First-principles data

PET-OMat-S (machine-learned potential) run on InAlN2 (P4/mmm) finished: atomic volume = 11.0 A^3/atom
GGA-PBE run on YCu4Al8 (I4/mmm, tetragonal), -3% uniaxial strain along [110] finished: atomic volume = 15.2 A^3/atom